Computed values

When the reaction [C6H6N]* + ZrCp(NMe2)3 → NMe2* + [C6H6N]Zr(C5H5)(NMe2)2* (ZrCp(NMe2)3 = (cyclopentadienyl)tris(dimethylamido)zirconium) at a full inhibitor layer of aniline (bound by aniline → C6H6N* + ½ H2; 4.5 per nm²), less one molecule per cell, on clean (100) surface of TiN (1.78 nm² cell) is calculated with r2SCAN+rVV10, the shorter active Zr-N distance in the transition state is 2.90 Å, the longer active Zr-N distance in the transition state is 3.19 Å and the interatomic distance between the reacting nitrogen and titanium atoms at the transition state is 2.30 Å.